Within r²SCAN+rVV10, MoO3·H2O (space group P21/c, #14) is found to have a density of 3.89 g/cm³, an energy above competing phases of 0 meV/atom and a cohesive energy of 4.81 eV/atom. Measurements on H2MoO4 (phase not stated) find a density of 3.112 g/cm³.

Within r²SCAN, ULiSiO5 (space group Aem2, #39) is found to have a calculated least direct gap of 1.78 eV.

Within r²SCAN+rVV10, InTlLa6 (space group Fm-3m, #225) is found to have a volume of 32.0 Å³/atom.

Ir6Mo2B (space group P-3m1, #164) was studied in r²SCAN, where its formation energy equals -0.13 eV/atom.